According to DFT (LDA), the (101) surface of Cr<sub>4</sub>V<sub>5</sub>Zn (space group P4/mmm, #123) (slab thickness = 11.4 Å) has a work function φ of 3.91 eV.

According to DFT (LDA), As substituting for Te (As<sub>Te</sub>) (site 3 of 5) in a sheet of Ga<sub>4</sub>In<sub>2</sub>SeTe<sub>5</sub> (1 out of 15) (remark: doubtful) has a work function φ of 5.21 eV.

According to DFT-PBEsol, the (100) surface of φ-AgIn2 (space group I4/mcm) (6.8 Å film) has a work function φ of 4.14 eV.

According to DFT-PBEsol, the (110) surface of CoGaLiTa (space group F-43m, #216) (slab thickness = 6.2 Å) has a work function φ of 3.62 eV.

According to DFT (r2SCAN), the (10-10) surface of CaScSe<sub>2</sub> (space group R-3m, #166) (slab thickness = 5.7 Å) has a work function φ of 3.38 eV.

At the hybrid DFT (HSE06) level, the (100) surface of Cu<sub>8</sub>Pd (space group I4/mmm, #139) (slab thickness = 7.6 Å) (remark: doubtful) shows a work function φ of 4.23 eV.

According to DFT-PBEsol, the (100) surface of In<sub>4</sub>MgPt (space group I4/mcm, #140) (slab thickness = 3.4 Å) (remark: doubtful: the k-mesh, or the interpolation on it, may be too coarse) has a work function φ of 4.02 eV.

At the DFT (r2SCAN) level, the (110) surface of Mo<sub>4</sub>Nb<sub>4</sub>W<sub>3</sub> (space group C2/m, #12) (slab thickness = 4.4 Å) shows a work function φ of 4.22 eV.

At the vdW-DF level, the (110) surface of Au<sub>3</sub>InSb<sub>2</sub> (space group I4/mmm, #139) (slab thickness = 11.2 Å) shows a work function φ of 4.63 eV.

According to hybrid DFT (HSE06), the (110) surface of MoNbW<sub>2</sub> (space group F-43m, #216) (slab thickness = 6.7 Å) has a work function φ of 4.76 eV.

At the DFT-PBEsol level, the (010) surface of Ba<sub>4</sub>Ca<sub>3</sub>Sr<sub>2</sub> (space group C2/m, #12) (slab thickness = 9.3 Å) shows a work function φ of 2.49 eV.

According to hybrid DFT (HSE06), the (100) surface of Ga<sub>2</sub>HfNb<sub>2</sub> (space group P4/mbm, #127) (slab thickness = 10.5 Å) has a work function φ of 3.92 eV.

According to hybrid DFT (HSE06), the (001) surface of La<sub>8</sub>PdSn<sub>2</sub> (space group C2/m, #12) (slab thickness = 12.9 Å) has a work function φ of 3.05 eV.

According to DFT-PBEsol, the (10-10) surface of Mn3Rh2Pt (space group P-3m1) (7.4 Å film) has a work function φ of 4.44 eV.

According to BEEF-vdW, a (100) film of Ti5Sn (about 8 Å thick) has a work function φ of 4.14 eV.

According to DFT (r2SCAN), the (010) surface of Al<sub>2</sub>In<sub>3</sub>P<sub>5</sub> (space group C2/m, #12) (slab thickness = 5.6 Å) has a work function φ of 4.64 eV.